First-principles data

At the r2SCAN level, a Zn atom (bonded to 3 O; to 4 O without the defect; 1.66 Å from the defect) at an O vacancy (charge 0; the missing O was bonded to 1 Ga and 3 Zn; nearest metals Zn at 1.7 Å, Zn at 1.8 Å, Ga at 1.8 Å, Zn at 2.6 Å and In at 3.4 Å) in amorphous form of InGaZnO₄ (remark: such values missed their lab check; a learned potential made the glass) shows a C_Q(⁶⁷Zn) of 16.4 MHz and an electric field gradient asymmetry parameter of 0.38.